crystal	symmetry	functional	bandgap calculated with the HSE06 hybrid functional [eV]
TlCrSn₂Se₆	C2/m, No. 12	HSE06	0.87
Ba2CoCrO6	Fm-3m	HSE06	1.28